Computed values

| crystal | space group | method | result |
|---|---|---|---|
| Cl2 F1 Ga1 | Immm | r2SCAN+rVV10 | D_calc 3.50 g/cm³; E_hull (compound itself excluded from the hull) 19 meV/atom; cohesive energy (E_coh) 3.51 eV/atom |
| Hf1 Se2 Zr3 | P4mm | DFT (r2SCAN) | formation enthalpy -0.97 eV/atom |
| Ge3 Li6 Pt8 Rh4 Si3 | C2/m | DFT (r2SCAN) | D_calc 12.33 g/cm³; E_hull (compound itself excluded from the hull) 31 meV/atom; cohesive energy (E_coh) 4.97 eV/atom; total DOS at the Fermi energy 0.21 per eV per atom |
| Mg1 Rb1 Si1 Te3 | C2/m | r2SCAN+rVV10 | bulk elastic modulus 26 GPa |
| As2 Be1 O6 | P42/mnm | DFT (r2SCAN) | magnetic moment per atom 0.00 μB/atom |
| In3P6N13 | R3m | DFT (r2SCAN) | formation enthalpy -0.47 eV/atom |
| Si7B5C7 | Cm | DFT (r2SCAN) | ε_∞ (r2SCAN) 6.78 |
| CsGaSe2-mC64 | C2/c | an optimally tuned hybrid with spin-orbit coupling | calculated VBM–CBM gap 3.62 eV |
| Ni2 O14 Re2 Te1 Ti1 | P3 | r2SCAN+U+rVV10 | formation enthalpy -1.76 eV/atom |
| Be3 Cd1 Hg1 Se5 | P21 | DFT (r2SCAN) | ε_∞ (r2SCAN) 6.60 |
| Li3LaAs2 | R-3m | DFT (r2SCAN) | mean atomic volume 19.8 Å³ per atom |
| Si4 Sr1 Y3 | Pmmn | r2SCAN+rVV10 | G 57 GPa; E 135 GPa |